{"formula": "hydroxylated α-Al2O3(0001) (15.3 bridging OH/nm²)", "case": "intact adsorbed CF3COOH, adsorbed at an areal density of 0.73/nm²", "xc": "r²SCAN on r²SCAN+rVV10 geometries", "remark": "partly dissociated, with a bond stretched by over 18%", "adsorbate-induced vacuum level shift relative to the adsorbate-free surface [eV]": 0.98}
{"formula": "α-cristobalite SiO2(101) surface with 4.9 single silanol groups per nm²", "case": "adsorbed product of the step Hf-O-H* + SiMe3(NMe2) → Hf-O-SiMe3* + HNMe2 (earlier: HfCl4 binds at O-H and loses Cl as HCl, then H2O replaces the grafted group's Cl with OH, releasing HCl (three times)), adsorbed at an areal density of 0.61/nm²", "xc": "r²SCAN on r²SCAN+rVV10 geometries", "remark": "the product may have lower forms", "adsorbate-induced vacuum level shift relative to the adsorbate-free surface [eV]": -0.42}
{"formula": "(100) surface of Si0.5Ge0.5 with each dimer capped by OH at silicon and H at germanium, the groups alternating sides along the row", "case": "reacted MoO2Cl2 (split into Cl2MoO (on Ge and H) and O (on Ge and Si)), adsorbed at an areal density of 0.82/nm²", "xc": "r²SCAN on r²SCAN+rVV10 geometries", "remark": "one random arrangement of the alloy; other products may be lower", "adsorbate-induced vacuum level shift relative to the adsorbate-free surface [eV]": 1.24}
{"formula": "bare a-InGaZnO4", "case": "intact adsorbed SiHMe3, adsorbed at an areal density of 0.86/nm²", "xc": "r²SCAN on r²SCAN+rVV10 geometries", "remark": "one small patch, and a learned potential made the glass; at best metastable, as a reacted form is lower", "adsorbate-induced vacuum level shift relative to the adsorbate-free surface [eV]": -0.90}
{"formula": "dimerized Si(100) (2×1) fully covered by OH/H pairs, one per dimer, with the OH groups in line along one side of the row", "case": "reacted SF6 (split into F4S (with no bond to the surface) and 2 × F (on Si)), adsorbed at an areal density of 0.85/nm²", "xc": "r²SCAN on r²SCAN+rVV10 geometries", "remark": "other products may be lower", "adsorbate-induced vacuum level shift relative to the adsorbate-free surface [eV]": 0.45}
{"formula": "adsorbate-free β-Si3N4(0001)", "case": "adsorbed product of the step SiMe3(NMe2) → SiMe3* + NMe2*, adsorbed at an areal density of 0.67/nm²", "xc": "r²SCAN on r²SCAN+rVV10 geometries", "remark": "the surface is metastable, as it has a lower form; the product may have lower forms", "adsorbate-induced vacuum level shift relative to the adsorbate-free surface [eV]": -0.83}
{"formula": "aminated m-HfO2(001) (3.8 μ-NH2 nm⁻², 3.8 μ-OH nm⁻²)", "case": "reacted acetic acid (split into C2H3O2 (on Hf) and H (on N)), adsorbed at an areal density of 0.95/nm²", "xc": "r²SCAN on r²SCAN+rVV10 geometries", "remark": "the surface is metastable, as it has a lower form; other products may be lower", "adsorbate-induced vacuum level shift relative to the adsorbate-free surface [eV]": 0.06}
{"formula": "AlN(0001) with 75% NH2 and 25% NH3 on the top-layer Al sites", "case": "reacted HCOOH (split into CHO2 (with no bond to the surface) and H (on N)), adsorbed at an areal density of 1.00/nm²", "xc": "r²SCAN on r²SCAN+rVV10 geometries", "remark": "the slab has an unscreened polarization field; other products may be lower", "adsorbate-induced vacuum level shift relative to the adsorbate-free surface [eV]": 1.05}
{"formula": "(111) facet of MgO, hydroxylated to 13.1 bridging OH per nm²", "case": "adsorbed product of the step O-H* + HfCl4 → O-HfCl3* + HCl, adsorbed at an areal density of 1.09/nm²", "xc": "r²SCAN on r²SCAN+rVV10 geometries", "remark": "the product may have lower forms", "adsorbate-induced vacuum level shift relative to the adsorbate-free surface [eV]": 3.38}